{"formula": "tetragonal TaCuZn2", "sg": "#123", "case": "(110) surface, 7.9 Å film", "xc": "r2SCAN meta-GGA", "density of states within about 0.2 eV of the Fermi level [states/eV per atom]": 0.402}
{"formula": "Hf3AuCu2Zn3", "sg": "P-62m", "case": "(10-10) surface, 12.0 Å film", "xc": "DFT-LDA", "work function [eV]": 4.13}
{"formula": "cubic C4A3", "sg": "#217", "case": "point defect Ni_Al, 1 in 12", "xc": "DFT-LDA", "remark": "doubtful", "computed widest gap near the Fermi level [eV]": 1.514}
{"formula": "rhombohedral SnGe", "sg": "#160", "case": "neutral point defect V_Ge (site 3 of 7), 42-atom cell", "xc": "r2SCAN meta-GGA", "density of states within about 0.4 eV of the Fermi level [states/eV per atom]": 0.188}
{"formula": "tetragonal PuRu2Si2", "sg": "#139", "case": "(100) surface, 4.1 Å film", "xc": "r2SCAN+SOC", "magnetic moment [μB/atom]": 0.91}
{"formula": "Nb4AuSiC2", "sg": "P-6m2", "xc": "MACE-MPA-0 (machine-learned potential)", "bulk modulus [GPa]": 178}
{"formula": "tetragonal Hf4AlP", "sg": "#124", "case": "(101) surface, 4.1 Å film", "xc": "DFT (PBEsol)", "density of states within about 0.2 eV of the Fermi level [states/eV per atom]": 1.030}
{"formula": "tetragonal BaPt4B4", "sg": "#87", "case": "(001) surface, 3.5 Å film", "xc": "DFT (PBEsol)", "work function [eV]": 3.85}
{"formula": "CaAgAsO4", "sg": "Cmcm", "case": "Si substituting for As, 1 in 4", "xc": "r2SCAN meta-GGA", "net spin moment of the cell [μB]": 1, "largest spin moment on one atom [μB]": 0.134}
{"formula": "trigonal Hf3Ta2NbC6", "sg": "#164", "case": "neutral point defect V_Hf (site 1 of 2), 36-atom cell, from the pure elements", "xc": "HSE06 hybrid DFT", "remark": "doubtful: it includes the strain energy of another functional's geometry", "formation energy [eV]": 7.05}
{"formula": "o-silicon diphosphide", "sg": "#62", "case": "isolated sheet, 3 layers", "xc": "rVV10", "cleavage energy [J/m2]": 0.42}
{"formula": "Ce2Ru2Al", "case": "(010)-cut slab, about 10 Å thick", "xc": "HSE06 hybrid DFT", "density of states within about 0.2 eV of the Fermi level [states/eV per atom]": 0.892}
{"formula": "MAX-phase Ti2GaN", "case": "point defect Bi_Ga, 1 in 8", "xc": "HSE06 hybrid DFT", "density of states within about 0.4 eV of the Fermi level [states/eV per atom]": 0.327}
{"formula": "trigonal ScTlGeCl6", "sg": "#149", "xc": "r2SCAN meta-GGA", "computed band gap [eV]": 3.28}
{"formula": "monoclinic LaY5As6", "sg": "#12", "case": "neutral point defect As_i, 36-atom cell", "xc": "DFT (PBEsol)", "density of states within about 0.4 eV of the Fermi level [states/eV per atom]": 0.186}
{"formula": "tetragonal SrMgPdGe2", "sg": "#119", "case": "(100) surface, 4.3 Å film", "xc": "r2SCAN+rVV10", "work function [eV]": 2.97}
{"formula": "Nb4TeS7", "sg": "P3m1", "xc": "rev-vdW-DF2", "formation energy [eV/atom]": -1.09}
{"formula": "tetragonal BeZnSiGeAs4", "sg": "#82", "xc": "DFT (PBEsol)", "electron effective mass [m_e]": 0.30}
{"formula": "trigonal Sc3RuGa3Ge2", "sg": "#157", "case": "point defect Ti_Sc, 1 in 9", "xc": "PET-OMat-S (machine-learned potential)", "substitution energy [eV]": 0.88}
{"formula": "CaTi2O4-type iron(II) chromite", "case": "neutral point defect V_O (next to 3 Cr and 2 Fe), 42-atom cell", "xc": "DFT (PBEsol)", "mean outward shift of the defect site's first shell of neighbours [Å]": -0.160, "largest shift of a host atom [Å]": 0.317}
{"formula": "orthorhombic Co5NiGa6", "sg": "#65", "case": "(010) surface, 18.1 Å film", "xc": "HSE06 hybrid DFT", "magnetic moment [μB/atom]": 0.57}
{"formula": "2H-niobium(IV) telluride", "sg": "#194", "case": "isolated sheet, 2 layers", "xc": "r2SCAN+D3(BJ)", "cleavage energy [J/m2]": 0.52}
{"formula": "CsLiCl2", "sg": "P4/nmm", "case": "Te substituting for Cl (6-fold site), 1 in 16", "xc": "r2SCAN meta-GGA", "net spin moment of the cell [μB]": 1, "largest spin moment on one atom [μB]": 0.519}
{"formula": "triclinic In6AlP5Sb2", "sg": "#1", "case": "neutral point defect O_i, 28-atom cell, from the pure elements", "xc": "r2SCAN meta-GGA", "formation energy [eV]": -2.72}
{"formula": "In3Ga3SeTe5", "sg": "Cm", "case": "neutral Ga-on-In antisite (site 1 of 3), 36-atom cell, from the pure elements", "xc": "r2SCAN+D3(BJ)", "formation energy [eV]": 0.07}
{"formula": "trigonal AlGa2B3N6", "sg": "#157", "xc": "LAK", "remark": "doubtful", "electron effective mass [m_e]": 0.57}
{"formula": "rhombohedral BaSrPtSi", "sg": "#160", "case": "(11-20) surface, 8.5 Å film", "xc": "HSE06 hybrid DFT", "density of states within about 0.2 eV of the Fermi level [states/eV per atom]": 0.725}
{"formula": "monoclinic Sr2ScNbO6", "sg": "#14", "case": "(010) surface, 5.7 Å film", "xc": "DFT (PBEsol)", "ionization potential [eV]": 4.93}
{"formula": "rhombohedral Pd2CuSn4", "sg": "#166", "xc": "r2SCAN meta-GGA", "formation energy [eV/atom]": -0.27}
{"formula": "tetragonal Ru4Ir4Ni", "sg": "#139", "case": "(110) surface, 11.3 Å film", "xc": "vdW-DF3-opt2", "density of states within about 0.2 eV of the Fermi level [states/eV per atom]": 1.200}
{"formula": "monoclinic Ga2AlB2As5", "sg": "#8", "case": "(010) surface, 3.7 Å film", "xc": "HISS", "computed band gap [eV]": 2.31}
{"formula": "cubic Pt7Ni", "sg": "#225", "case": "neutral point defect B_i, 32-atom cell", "xc": "DFT (PBEsol)", "density of states within about 0.4 eV of the Fermi level [states/eV per atom]": 1.350, "spin polarisation near the Fermi level [%]": -19.73, "largest spin moment on one atom [μB]": 0.873}